{"formula": "additional C atom in a-Ru72B28", "case": "mean over cells, without zero-point energy", "xc": "PBEsol on rescaled r2SCAN geometries", "remark": "not checked against measurements; a site's energy may be too low, if the glass itself settled; a most stable site has a host atom moved to another place, and a lower one may have been missed; a learned potential made the glass", "solution energy per solute atom at the energetically preferred site, with respect to diamond [eV]": 0.19}
{"formula": "additional S atom in a-Ta2N", "case": "mean over cells, without zero-point energy", "xc": "r²SCAN", "remark": "not checked against measurements; a most stable site has a host atom moved to another place, and a lower one may have been missed; a learned potential made the glass", "solution energy E_s per dissolved atom at the energetically preferred site, from S2 gas (spin S = 1) [eV]": -2.85}
{"formula": "additional S atom in a-Ta36Si14N50", "case": "in one cell, at the most stable site, with nearby atoms Ta 2.43, Ta 2.48, Ta 2.50, Ta 2.64 Å away, without zero-point energy", "xc": "RPBE on rescaled r2SCAN geometries", "remark": "not checked against measurements; a most stable site has a host atom moved to another place, and a lower one may have been missed; a learned potential made the glass", "solution energy E_s per dissolved atom at the energetically preferred site, from S2 gas (spin S = 1) [eV]": -1.82}
{"formula": "additional S atom in a-MoN", "case": "in one cell, at the most stable site, with nearby atoms Mo 2.32, Mo 2.48, Mo 2.71, Mo 2.82 Å away, without zero-point energy", "xc": "PBEsol on rescaled r2SCAN geometries", "remark": "not checked against measurements; a most stable site has a host atom moved to another place, and a lower one may have been missed; a learned potential made the glass", "solution energy E_s per dissolved atom at the energetically preferred site, from S2 gas (spin S = 1) [eV]": -1.66}
{"formula": "additional C atom in a-WN", "case": "mean over cells, without zero-point energy", "xc": "PBEsol on rescaled r2SCAN geometries", "remark": "not checked against measurements; a most stable site has a host atom moved to another place, and a lower one may have been missed; a cell of the glass isn't fully settled; a learned potential made the glass", "solution energy per solute atom at the energetically preferred site, with respect to diamond [eV]": 0.12}
{"formula": "additional F atom in a-Ta50C25N25", "case": "in one cell, at the most stable site, with nearby atoms Ta 2.08, Ta 2.14, Ta 2.50, Ta 2.65 Å away, without zero-point energy", "xc": "r²SCAN", "remark": "not checked against measurements; a learned potential made the glass", "lowest site solution energy per atom referenced to gaseous F2 [eV]": -3.76}
{"formula": "additional F atom in a-Ru80P20", "case": "in one cell, at the most stable site, with nearby atoms Ru 2.17, Ru 2.25, Ru 2.45, Ru 2.47 Å away, without zero-point energy", "xc": "PBEsol on rescaled r2SCAN geometries", "remark": "not checked against measurements; a most stable site has a host atom moved to another place, and a lower one may have been missed; a learned potential made the glass", "lowest site solution energy per atom referenced to gaseous F2 [eV]": -0.53}
{"formula": "additional N atom in a-Ir45Ta55", "case": "in one cell, at the most stable site, with nearby atoms Ta 2.07, Ta 2.08, Ta 2.16, Ta 2.21, Ta 2.29, Ta 2.42 Å away, without zero-point energy", "xc": "PBEsol on rescaled r2SCAN geometries", "remark": "not checked against measurements; a learned potential made the glass", "lowest site solution energy per atom referenced to gaseous N2 [eV]": -2.29}
{"formula": "additional S atom in a-Ru50Ta50", "case": "in one cell, at the most stable site, with nearby atoms Ru 2.33, Ru 2.39, Ta 2.44, Ta 2.46, Ta 2.48, Ru 2.50, Ta 2.76, Ru 2.82 Å away, without zero-point energy", "xc": "r²SCAN", "remark": "not checked against measurements; a learned potential made the glass", "solution energy E_s per dissolved atom at the energetically preferred site, from S2 gas (spin S = 1) [eV]": -2.03}
{"formula": "additional C atom in a-Ti35Si22N43", "case": "in one cell, at the most stable site, with nearby atoms Si 1.88, Ti 2.04, Ti 2.05, Ti 2.22, Ti 2.22 Å away, without zero-point energy", "xc": "RPBE on rescaled r2SCAN geometries", "remark": "not checked against measurements; a site's energy may be too low, if the glass itself settled; a cell of the glass isn't fully settled; a most stable site has a host atom moved to another place, and a lower one may have been missed; a learned potential made the glass", "solution energy per solute atom at the energetically preferred site, with respect to diamond [eV]": 0.11}
{"formula": "additional F atom in a-TaC", "case": "mean over cells, without zero-point energy", "xc": "PBEsol on rescaled r2SCAN geometries", "remark": "not checked against measurements; the glass itself settled at a site, which makes this unsure; a most stable site has a host atom moved to another place, and a lower one may have been missed; a site's energy may be too low, if the glass itself settled; a learned potential made the glass", "lowest site solution energy per atom referenced to gaseous F2 [eV]": -3.89}
{"formula": "an extra Ar atom in amorphous Ti35Al15N50", "case": "in one cell, at the most stable site, with nearby atoms Ti 2.57, Ti 2.58, Ti 2.58, N 2.69, Al 2.71, N 2.72, N 2.83, N 2.83, N 2.85, Ti 3.01, Ti 3.06, Ti 3.16 Å away, without zero-point energy", "xc": "r²SCAN", "remark": "not checked against measurements; a most stable site has a host atom moved to another place, and a lower one may have been missed; a learned potential made the glass", "incorporation energy at the most stable site per atom, relative to Ar gas [eV]": 3.53}
{"formula": "an extra O atom in amorphous Ti42Si8N50", "case": "in one cell, at the most stable site, with nearby atoms Si 1.64, Ti 2.10, Ti 2.21 Å away, without zero-point energy", "xc": "r²SCAN", "remark": "not checked against measurements; a most stable site has a host atom moved to another place, and a lower one may have been missed; a learned potential made the glass", "solution energy E_s per dissolved atom at the energetically preferred site, from O2 gas (spin S = 1) [eV]": -5.20}
{"formula": "additional He atom in a-W2N", "case": "in one cell, at the most stable site, with nearby atoms N 2.20, W 2.22, N 2.23, N 2.24, W 2.40, N 2.46, N 2.50, W 2.77 Å away, without zero-point energy", "xc": "r²SCAN", "remark": "not checked against measurements; a learned potential made the glass", "incorporation energy at the most stable site per atom, relative to He gas [eV]": 1.18}
{"formula": "an extra C atom in amorphous MoN", "case": "in one cell, at the most stable site, with nearby atoms Mo 2.06, Mo 2.12, Mo 2.16, Mo 2.18, Mo 2.22, Mo 2.31 Å away, without zero-point energy", "xc": "PBEsol on rescaled r2SCAN geometries", "remark": "not checked against measurements; a most stable site has a host atom moved to another place, and a lower one may have been missed; a learned potential made the glass", "solution energy per solute atom at the energetically preferred site, with respect to diamond [eV]": 0.49}